According to r2SCAN+U, Cs3Cd2MnF9 (P-3m1, trigonal) has a hole effective mass in the ab plane of 2.4 mₑ and a c-axis hole effective mass of 5.0 mₑ.